Calculated properties

## Co (space group P6$_{3}$/mmc), uniaxial deformation normal to the (11$\bar{2}$0) planes, Poisson effect suppressed
PBEsol results
remark: past the first instability in PBEsol
magnetic moment (per 2-atom cell, at 48% tensile strain): 3.78 μB
magnetic moment (per 2-atom cell, at 49.5% tensile strain): 3.78 μB
magnetic moment (per 2-atom cell, at 50.2% tensile strain): 3.79 μB
magnetic moment (per 2-atom cell, at 51% tensile strain): 3.79 μB
magnetic moment (per 2-atom cell, at 54% tensile strain): 3.8 μB
magnetic moment (per 2-atom cell, at 57% tensile strain): 3.81 μB